Calculated properties

binary-encounter-Bethe (BEB) theory on G0W0 levels//ωB97X-D3(BJ) run on gaseous SiF2Br2, name: dibromodifluorosilane (remark: not checked against measurements) finished: kiz (Maxwellian, Te = 2 eV) = 1.8e-16 m³/s, kiz (Maxwellian, Te = 3 eV) = 1.9e-15 m³/s, kiz (Maxwellian, Te = 5 eV) = 1.4e-14 m³/s, kiz (Maxwellian, Te = 10 eV) = 7.8e-14 m³/s
binary-encounter-Bethe (BEB) theory on G0W0 levels//ωB97X-D3(BJ) run on gaseous ZnEt(OH), name: ethyl(hydroxo)zinc (remark: not checked against measurements) finished: kiz (Maxwellian, Te = 2 eV) = 2.1e-16 m³/s, kiz (Maxwellian, Te = 3 eV) = 1.9e-15 m³/s, kiz (Maxwellian, Te = 5 eV) = 1.3e-14 m³/s, kiz (Maxwellian, Te = 10 eV) = 7e-14 m³/s
binary-encounter-Bethe (BEB) theory on G0W0 levels//ωB97X-D3(BJ) run on gaseous CCl2I, name: dichloroiodomethyl radical (remark: not checked against measurements) finished: kiz (Maxwellian, Te = 2 eV) = 5.1e-16 m³/s, kiz (Maxwellian, Te = 3 eV) = 3.8e-15 m³/s, kiz (Maxwellian, Te = 5 eV) = 2.3e-14 m³/s, kiz (Maxwellian, Te = 10 eV) = 1.1e-13 m³/s
binary-encounter-Bethe (BEB) theory on G0W0 levels//ωB97X-D3(BJ) run on gaseous ZrCl2(OMe)2, name: dichlorodimethoxozirconium (remark: not checked against measurements) finished: kiz (Maxwellian, Te = 2 eV) = 3.7e-16 m³/s, kiz (Maxwellian, Te = 3 eV) = 3.6e-15 m³/s, kiz (Maxwellian, Te = 5 eV) = 2.5e-14 m³/s, kiz (Maxwellian, Te = 10 eV) = 1.4e-13 m³/s
binary-encounter-Bethe (BEB) theory on G0W0 levels//ωB97X-D3(BJ) run on gaseous TaF5(OH2), name: aquapentafluorotantalum (remark: not checked against measurements) finished: kiz (Maxwellian, Te = 2 eV) = 3.2e-17 m³/s, kiz (Maxwellian, Te = 3 eV) = 5.6e-16 m³/s, kiz (Maxwellian, Te = 5 eV) = 6.5e-15 m³/s, kiz (Maxwellian, Te = 10 eV) = 5.1e-14 m³/s
binary-encounter-Bethe (BEB) theory on G0W0 levels//ωB97X-D3(BJ) run on gaseous OsMe2, name: dimethylosmium (remark: not checked against measurements) finished: kiz (Maxwellian, Te = 2 eV) = 1.3e-15 m³/s, kiz (Maxwellian, Te = 3 eV) = 6.8e-15 m³/s, kiz (Maxwellian, Te = 5 eV) = 3.2e-14 m³/s, kiz (Maxwellian, Te = 10 eV) = 1.3e-13 m³/s
binary-encounter-Bethe (BEB) theory on G0W0 levels//ωB97X-D3(BJ) run on gaseous WO2Me2, name: dimethyldioxotungsten (remark: not checked against measurements) finished: kiz (Maxwellian, Te = 2 eV) = 1.9e-16 m³/s, kiz (Maxwellian, Te = 3 eV) = 2e-15 m³/s, kiz (Maxwellian, Te = 5 eV) = 1.5e-14 m³/s, kiz (Maxwellian, Te = 10 eV) = 8.9e-14 m³/s
binary-encounter-Bethe (BEB) theory on G0W0 levels//ωB97X-D3(BJ) run on gaseous RuH2(PF3)2, name: dihydridobis(trifluorophosphine)ruthenium (remark: not checked against measurements) finished: kiz (Maxwellian, Te = 2 eV) = 4.5e-16 m³/s, kiz (Maxwellian, Te = 3 eV) = 3.4e-15 m³/s, kiz (Maxwellian, Te = 5 eV) = 2.1e-14 m³/s, kiz (Maxwellian, Te = 10 eV) = 1.1e-13 m³/s
binary-encounter-Bethe (BEB) theory on G0W0 levels//ωB97X-D3(BJ) run on gaseous TaO(OMe)3, name: trimethoxooxotantalum (remark: not checked against measurements) finished: kiz (Maxwellian, Te = 2 eV) = 3.4e-16 m³/s, kiz (Maxwellian, Te = 3 eV) = 3.2e-15 m³/s, kiz (Maxwellian, Te = 5 eV) = 2.3e-14 m³/s, kiz (Maxwellian, Te = 10 eV) = 1.3e-13 m³/s
binary-encounter-Bethe (BEB) theory on G0W0 levels//ωB97X-D3(BJ) run on gaseous AsO(OH)2, name: dihydroxooxoarsenic (remark: not checked against measurements) finished: kiz (Maxwellian, Te = 2 eV) = 1.1e-16 m³/s, kiz (Maxwellian, Te = 3 eV) = 1.1e-15 m³/s, kiz (Maxwellian, Te = 5 eV) = 8.7e-15 m³/s, kiz (Maxwellian, Te = 10 eV) = 5.1e-14 m³/s
binary-encounter-Bethe (BEB) theory on G0W0 levels//ωB97X-D3(BJ) run on gaseous SiH2(CO), name: carbonyldihydridosilicon (remark: not checked against measurements) finished: kiz (Maxwellian, Te = 2 eV) = 3.6e-16 m³/s, kiz (Maxwellian, Te = 3 eV) = 2.4e-15 m³/s, kiz (Maxwellian, Te = 5 eV) = 1.3e-14 m³/s, kiz (Maxwellian, Te = 10 eV) = 5.9e-14 m³/s
binary-encounter-Bethe (BEB) theory on G0W0 levels//ωB97X-D3(BJ) run on gaseous POF, name: fluorooxophosphorus (remark: not checked against measurements) finished: kiz (Maxwellian, Te = 2 eV) = 3.9e-17 m³/s, kiz (Maxwellian, Te = 3 eV) = 4.8e-16 m³/s, kiz (Maxwellian, Te = 5 eV) = 4.2e-15 m³/s, kiz (Maxwellian, Te = 10 eV) = 2.8e-14 m³/s